Q: What does hybrid DFT (HSE06) give for a random alloy of Bi0.733As1.267Te3 [R-3m]?
A: The calculated band gap is 0.87 eV.

Q: What does GW (G0W0@HSE06) give for AgIn₂AsTe₂ [I4̄m2]?
A: The calculated band gap is 0.74 eV.

Task: estimate the GW (G0W0@HSE06) result for AgCuHgSnSe₄ [I4̄].
Answer: calculated band gap 0.39 eV

Task: estimate the hybrid DFT (HSE06) result for Rb₂NiBr₂Cl₂ [Cmmm].
Answer: calculated band gap 2.88 eV

Q: What does GW (G0W0@HSE06) give for Cu₂HgSnSeS₃ [Cm]?
A: The calculated band gap is 0.76 eV.

Q: What does hybrid DFT (HSE06) give for AgNi6S8 [R-3]?
A: The calculated band gap is 0.23 eV.

Task: estimate the hybrid DFT (HSE06) result for LiMnTeO₆ [P312].
Answer: calculated band gap 0.23 eV

Task: estimate the hybrid DFT (HSE06) result for a random alloy of Ga0.25Fe0.75N [F-43m].
Answer: calculated band gap 2.07 eV